HSE06 predicts that YNbN2 [P63/mmc] has a calculated band gap of 0.34 eV.
DD-RSH-CAM gives monoclinic Er₂Si₄CN₆ [P2₁/c, no. 14] (remark: 4f levels left out) a calculated band gap of 5.08 eV.